First-principles data

HSE06 on r2SCAN geometries predicts that a Ga atom (bonded to 4 O; 3.31 Å from the defect) at interstitial H (charge +1; as a hydroxyl; nearest metals In at 2.8 Å, Ga at 2.9 Å, In at 2.9 Å, In at 3.1 Å and In at 3.1 Å) in a-InGaO (In:Ga = 3:1) (remark: such values missed their lab check; a learned potential made the glass; includes a lasting rearrangement of the glass) has a quadrupole coupling C_Q of ⁷¹Ga of -11.4 MHz.
DFT-r2SCAN predicts that a Ga atom (bonded to 5 O at 1.84 to 2.02 Å) in am-Ga2O3 (defect-free, melt-quenched sample 1) (remark: such values missed their lab check; a learned potential made the glass) has a quadrupole coupling C_Q of ⁷¹Ga of -20.3 MHz and a field-gradient asymmetry η of 0.61.
LAK on r2SCAN geometries gives a Ga atom (neighbours O at 1.82, 1.85, 1.89 and 2.02 Å; nearest metal Ga at 2.80 Å; 2.25 Å from the defect) at an O vacancy (charge +2; the missing O was bonded to 2 Ga and 1 Zn; nearest metals Zn at 2.2 Å, Ga at 2.3 Å, Ga at 2.6 Å, Zn at 3.3 Å and Zn at 3.5 Å) in amorphous InGaZnO_x (In/Ga/Zn molar ratio 1/2/1) (remark: such values missed their lab check; a learned potential made the glass) a quadrupole coupling C_Q of ⁷¹Ga of 51.6 MHz and a field-gradient asymmetry η of 0.39.
LAK on r2SCAN geometries predicts that a Ga atom (bonded to 4 O; 3.57 Å from the defect) at interstitial H (charge -1; as H on metal; nearest metals Zn at 1.7 Å, Zn at 1.7 Å, Ga at 2.8 Å, Ga at 3.0 Å and Ga at 3.4 Å) in amorphous InGaZnO_x (In/Ga/Zn molar ratio 1/3/2) (remark: such values missed their lab check; a learned potential made the glass; usually not the lowest form at this charge; the sign means little, as η is near 1) has a quadrupole coupling C_Q of ⁷¹Ga of 12.6 MHz.
HSE06 on r2SCAN geometries gives a Ga atom (bonded to 4 O; 2.67 Å from the defect) at an O vacancy (charge +2; the missing O was bonded to 1 Ga and 2 Zn; nearest metals Zn at 2.2 Å, Zn at 2.4 Å, Ga at 2.5 Å, Ga at 2.7 Å and Ga at 2.7 Å) in amorphous InGaZnO4 generated with a cooling rate of 270 K/ps (remark: such values missed their lab check; a learned potential made the glass; includes a lasting rearrangement of the glass) a quadrupole coupling C_Q of ⁷¹Ga of -24.2 MHz.
DFT-r2SCAN gives a Ga atom (bonded to 4 O; 3.59 Å from the defect) at interstitial H (charge -1; as a hydroxyl; nearest metals Ga at 2.5 Å, Ga at 2.5 Å, Zn at 2.6 Å, Zn at 2.7 Å and Ga at 3.1 Å) in a-GaZnO (Ga:Zn = 2:1) (remark: such values missed their lab check; a learned potential made the glass; metals trap two of the electrons, and in HSE06 such forms are almost never as stable as charge +1; includes a lasting rearrangement of the glass) a quadrupole coupling C_Q of ⁷¹Ga of -13.9 MHz and a field-gradient asymmetry η of 0.75.
DFT-r2SCAN predicts that a Ga atom (bonded to 5 O; 3.24 Å from the defect) at an O vacancy holding one H (charge +1; as H on metal; the missing O was bonded to 3 In and 1 Ga; nearest metals Ga at 1.8 Å, In at 2.3 Å, In at 2.4 Å, Ga at 3.2 Å and In at 3.3 Å) in a-InGaO (In:Ga = 1:1) (remark: such values missed their lab check; a learned potential made the glass) has a quadrupole coupling C_Q of ⁷¹Ga of -14.5 MHz and a field-gradient asymmetry η of 0.35.
HSE06 on r2SCAN geometries gives a Ga atom (bonded to 6 O at 1.89 to 2.07 Å) in a-InGaO (In:Ga = 1:2) (defect-free, melt-quenched sample 2) (remark: such values missed their lab check; a learned potential made the glass) a quadrupole coupling C_Q of ⁷¹Ga of -16.6 MHz.
LAK on r2SCAN geometries gives a Ga atom (bonded to 5 O; 3.88 Å from the defect) at an O vacancy holding one H (charge -1; as H on metal; the missing O was bonded to 1 In, 1 Ga and 2 Zn; nearest metals In at 1.8 Å, Zn at 2.0 Å, Zn at 2.3 Å, Ga at 2.7 Å and Ga at 3.5 Å) in amorphous InGaZnO_x (In/Ga/Zn molar ratio 2/1/1) (remark: such values missed their lab check; a learned potential made the glass; it may ionize in a larger cell; metals trap two of the electrons, and in HSE06 such forms are almost never as stable as charge +1) a quadrupole coupling C_Q of ⁷¹Ga of -13.6 MHz.
HSE06 on r2SCAN geometries predicts that a Ga atom (bonded to 6 O; 3.84 Å from the defect) at an O vacancy (charge 0; the missing O was bonded to 3 Ga; nearest metals Ga at 1.6 Å, Ga at 1.6 Å, Ga at 2.3 Å, Ga at 3.3 Å and Ga at 3.7 Å) in a-GaZnO (Ga:Zn = 5:1) (remark: such values missed their lab check; a learned potential made the glass) has a quadrupole coupling C_Q of ⁷¹Ga of 10.6 MHz.
HSE06 on r2SCAN geometries gives a Ga atom (bonded to 4 O; 2.76 Å from the defect) at interstitial H (charge -1; as a hydroxyl; nearest metals Ga at 2.4 Å, Zn at 2.5 Å, Zn at 2.5 Å, In at 2.5 Å and Zn at 2.6 Å) in amorphous In-Ga-Zn oxide (In:Ga:Zn = 2:1:3) (remark: such values missed their lab check; a learned potential made the glass; it may ionize in a larger cell; metals trap two of the electrons, and in HSE06 such forms are almost never as stable as charge +1; includes a lasting rearrangement of the glass) a quadrupole coupling C_Q of ⁷¹Ga of 18.3 MHz.
LAK on r2SCAN geometries gives a Ga atom (bonded to 4 O at 1.83 to 1.89 Å) (the 3rd highest in coupling of 3 such) in amorphous In-Ga oxide (In:Ga = 1:5) (defect-free, quenched sample 1) (remark: such values missed their lab check; a learned potential made the glass) a quadrupole coupling C_Q of ⁷¹Ga of -12.6 MHz.
r2SCAN with semicore states gives a Ga atom (bonded to 4 O at 1.80 to 1.89 Å) in amorphous InGaZnO_x (In/Ga/Zn molar ratio 2/2/1) (defect-free, melt-quenched sample 3) (remark: such values missed their lab check; a learned potential made the glass) a quadrupole coupling C_Q of ⁷¹Ga of 21.6 MHz.
HSE06 on r2SCAN geometries gives a Ga atom (bonded to 4 O at 1.84 to 1.87 Å) in a-GaZnO (Ga:Zn = 1:2) (defect-free, melt-quenched sample 1) (remark: such values missed their lab check; a learned potential made the glass) a quadrupole coupling C_Q of ⁷¹Ga of 9.0 MHz.
DFT-r2SCAN gives a Ga atom (bonded to 4 O at 1.82 to 1.87 Å) in amorphous InGaZnO_x (In/Ga/Zn molar ratio 4/2/3) (defect-free, melt-quenched sample 5) (remark: such values missed their lab check; a learned potential made the glass) a quadrupole coupling C_Q of ⁷¹Ga of 13.0 MHz and a field-gradient asymmetry η of 0.62.